thermally activated ALD of rhodium on Rh(111) with [Rh(η5-EtC5H4)(CO)2] in the first half-cycle and H₂ in the second, doses: 10 Pa for 2 s then 100 Pa for 10 s, with 5 s purges
functional: a mean-field microkinetic model on optB88-vdW//rev-vdW-DF2 (worse than guessing on published processes)
remark: this model missed its lab check; the model has no sink for the precursor's carbon, so any that stays limits growth; self-limited growth, with solid C favoured
net Rh loading per cycle at T = 200 °C: 1.6 atoms/nm²
net Rh loading per cycle at T = 300 °C: 11 atoms/nm²